Computed values

When Sb4SSeTe4 (space group Cm, #8) is calculated with r2SCAN+D3(BJ), the calculated minimum direct energy gap is 0.563 eV.
We ran hybrid DFT (HSE06) on LiCaSb (space group Pnma, #62) and found that its calculated minimum direct energy gap is 1.112 eV and its median energy of optical excitations is 3.746 eV.